Simulation summary

DFT (r2SCAN) run on (010)-oriented orthorhombic barium vanadium trisulfide surface (Cmc21, no. 36), S termination above Ba finished: direction-averaged surface stress (tensile positive) = 0.4 N/m
r²SCAN+U+rVV10 run on (100)-oriented ferrous fluoroborate surface (C2/m, no. 12), a half layer of F termination above B, a half layer of F and 2 F finished: direction-averaged surface stress (tensile positive) = 0.3 N/m
DFT (r2SCAN) run on (011)-oriented La3Pd4Zn4 surface (Immm, no. 71), LaZn termination above Pd finished: direction-averaged surface stress (tensile positive) = 1.6 N/m
DFT (r2SCAN) run on (10-10)-oriented CoSn surface (P6/mmm, no. 191), a half layer of CoSn termination above Sn finished: direction-averaged surface stress (tensile positive) = 1.6 N/m
DFT (r2SCAN) run on (100)-oriented ScNiC2 surface (P4/nmm, no. 129), ScNiC2 termination above ScNiC2 finished: direction-averaged surface stress (tensile positive) = 1.3 N/m
r²SCAN+rVV10 run on (001)-oriented germanium(II) fluoride surface (P212121, no. 19), F termination above Ge finished: direction-averaged surface stress (tensile positive) = 0.1 N/m
DFT (r2SCAN) run on (110)-oriented Ta4CoP surface (P4/mcc, no. 124), a half layer of CoP termination above Ta finished: direction-averaged surface stress (tensile positive) = 3.2 N/m
DFT (r2SCAN) run on (001)-oriented Fe8N surface (I4/mmm, no. 139), a half layer of Fe termination above Fe finished: direction-averaged surface stress (tensile positive) = 1.8 N/m
DFT (r2SCAN) run on (0001)-oriented Pd6Te surface (R-3m, no. 166), a half layer of Te termination above Pd finished: direction-averaged surface stress (tensile positive) = 2.0 N/m
DFT (r2SCAN) run on VPt8 (I4/mmm), (100) surface, ending in Pt over 2 Pt finished: direction-averaged surface stress (tensile positive) = 3.2 N/m
r²SCAN+rVV10 run on Si2NCl5 (P21/c), (011) surface, ending in Cl over Cl, Cl, Cl and Si2Cl finished: direction-averaged surface stress (tensile positive) = 0.1 N/m
r²SCAN+rVV10 run on (111)-oriented thorium monotelluride surface (Pm-3m, no. 221), a half layer of Th termination above Te finished: direction-averaged surface stress (tensile positive) = 1.5 N/m
DFT (r2SCAN) run on (10-11)-oriented Sr2RhRuO6 surface (R-3, no. 148), a half layer of Rh termination above O finished: direction-averaged surface stress (tensile positive) = -1.2 N/m
DFT (r2SCAN) run on (112)-oriented ZrNiP2 surface (P4/nmm, no. 129), P termination above Zr finished: direction-averaged surface stress (tensile positive) = 2.6 N/m
r²SCAN+rVV10 run on (131)-oriented MnSn5Se6 surface (C2/m, no. 12), Se termination above MnSn5Se4 finished: direction-averaged surface stress (tensile positive) = 0.1 N/m
r²SCAN+rVV10 run on (-111)-oriented C14H20CoCuN4O12 surface (P-1, no. 2), H termination above H and O finished: direction-averaged surface stress (tensile positive) = 0.4 N/m
r²SCAN+rVV10 run on (111)-oriented La2AlSb4 surface (P-4m2, no. 115), a half layer of Al termination above La finished: direction-averaged surface stress (tensile positive) = 0.6 N/m
DFT (r2SCAN) run on (100)-oriented BaNi2Al5 surface (Immm, no. 71), BaNi2Al5 termination above BaNi2Al5 finished: direction-averaged surface stress (tensile positive) = 1.4 N/m
r²SCAN+rVV10 run on (010)-oriented C7H8BNO2 surface (P212121, no. 19), H (out of H2N) termination above 2 H (out of H2O), C (out of CH), C2H (out of C3H2), O, CH (out of C3H2), H (out of CH), 2 C, B, H, O (out of H2O), HN (out of H2N) and C finished: direction-averaged surface stress (tensile positive) = 0.0 N/m
DFT (r2SCAN) run on CeRu2P2 (I4/mmm), (101) surface, ending in P over Ru finished: direction-averaged surface stress (tensile positive) = 0.8 N/m
DFT (r2SCAN) run on (110)-oriented Rh2MoO6 surface (P42/mnm, no. 136), O (out of 3 O) termination above 2 O (out of 3 O) and Rh4Mo2O6 finished: direction-averaged surface stress (tensile positive) = 1.0 N/m
DFT (r2SCAN) run on (001)-oriented DyCr2Si2 surface (I4/mmm, no. 139), a half layer of Dy termination above Si finished: direction-averaged surface stress (tensile positive) = 0.8 N/m
r²SCAN+rVV10 run on (001)-oriented Sr2Bi surface (I4/mmm, no. 139), Sr termination above Bi finished: direction-averaged surface stress (tensile positive) = 0.7 N/m
DFT (r2SCAN) run on (0001)-oriented Li3LaAs2 surface (P-3m1, no. 164), a half layer of Li termination above Li and As finished: direction-averaged surface stress (tensile positive) = 0.2 N/m
DFT (r2SCAN) run on (102)-oriented SrZn4Ge3 surface (P4/mmm, no. 123), Zn termination above Ge finished: direction-averaged surface stress (tensile positive) = 1.4 N/m
DFT (r2SCAN) run on (101)-oriented MgNbPd6 surface (P4/mmm, no. 123), a half layer of MgPd termination above 2 Pd finished: direction-averaged surface stress (tensile positive) = 1.5 N/m
DFT (r2SCAN) run on FeB (Cmcm), (010) surface, ending in Fe over B finished: direction-averaged surface stress (tensile positive) = 1.7 N/m
DFT (r2SCAN) run on (131)-oriented Ti5TaC6 surface (C2/m, no. 12), Ti5TaC6 termination above Ti5TaC6 finished: direction-averaged surface stress (tensile positive) = 3.7 N/m
DFT (r2SCAN) run on (011)-oriented Ho2Cu(SO4)2(TeO3)2 surface (P-1, no. 2), a half layer of O termination above a half layer of S2O2, O, a half layer of O and Ho (remark: 4f levels left out) finished: direction-averaged surface stress (tensile positive) = 0.6 N/m
DFT (r2SCAN) run on Ca2Fe2Si2C (C2/m), (100) surface, ending in half a plane of C over Ca finished: direction-averaged surface stress (tensile positive) = 0.6 N/m
DFT (r2SCAN) run on Cu2FeSiS4 (Pmn21), (120) surface, ending in CuS over FeS and CuS finished: direction-averaged surface stress (tensile positive) = 0.0 N/m
DFT (r2SCAN) run on (001)-oriented SmCoSi2 surface (Cmcm, no. 63), SmCoSi2 termination above SmCoSi2 finished: direction-averaged surface stress (tensile positive) = 2.0 N/m